Ca2ZrSnO6 (space group Pmm2) / HISS / calculated Eg 5.85 eV